{"formula": "rock-salt PbTe", "sg": "Fm-3m", "case": "N on Te's site", "xc": "r²SCAN+rVV10 with HSE06 band edges", "(0/1−) thermodynamic transition level above the valence band edge [eV]": 0.00, "(0/1−) thermodynamic transition level below the conduction band edge [eV]": 1.15}
{"formula": "orthorhombic SrSnO3", "sg": "Pnma", "case": "tin self-interstitial", "xc": "DD-RSH-CAM", "remark": "further charges may be stable", "(4+/2+) thermodynamic transition level above the valence band edge [eV]": 3.16, "(4+/2+) thermodynamic transition level below the conduction band edge [eV]": 1.69, "(2+/1+) thermodynamic transition level above the valence band edge [eV]": 4.77, "(2+/1+) thermodynamic transition level below the conduction band edge [eV]": 0.08, "(1+/0) thermodynamic transition level above the valence band edge [eV]": 4.83, "(1+/0) thermodynamic transition level below the conduction band edge [eV]": 0.02}
{"formula": "SrGaAlS4 (strontium gallium aluminum sulfide)", "sg": "P4/nbm", "case": "iron-on-gallium substitution", "xc": "r²SCAN with HSE06 band edges", "(1+/0) thermodynamic transition level above the valence band edge [eV]": 0.44, "(1+/0) thermodynamic transition level below the conduction band edge [eV]": 3.31, "(0/1−) thermodynamic transition level above the valence band edge [eV]": 2.45, "(0/1−) thermodynamic transition level below the conduction band edge [eV]": 1.29}
{"formula": "orpiment (As2S3)", "sg": "P21/c", "case": "praseodymium-on-arsenic substitution, at (0.1, 0.31, 0.23) on a 4e lattice site", "xc": "hybrid DFT (HSE06)", "remark": "4f levels left out", "(2+/0) thermodynamic transition level above the valence band edge [eV]": 0.85, "(2+/0) thermodynamic transition level below the conduction band edge [eV]": 1.87, "(0/1−) thermodynamic transition level above the valence band edge [eV]": 2.42, "(0/1−) thermodynamic transition level below the conduction band edge [eV]": 0.30, "(1−/2−) thermodynamic transition level above the valence band edge [eV]": 2.55, "(1−/2−) thermodynamic transition level below the conduction band edge [eV]": 0.17}